Task: estimate the HSE06+SOC result for Zn0.5Cd0.5Te/CdS0.25Te0.75 on CdTe(001).
Answer: barrier height for electrons going from Zn0.5Cd0.5Te to CdS0.25Te0.75 -0.439 eV, barrier height for holes going from Zn0.5Cd0.5Te to CdS0.25Te0.75 0.161 eV, calculated band gap Eg of Zn0.5Cd0.5Te 1.338 eV and calculated band gap Eg of CdS0.25Te0.75 1.060 eV

Q: What does r²SCAN give for the amorphous SiO0.44N1.04/1L-WSe2 interface (remark: a learned potential made the glass; this method failed its lab check)?
A: The density of the dielectric is 2.609 g/cm^3 and the insulator ε∞ is 3.225.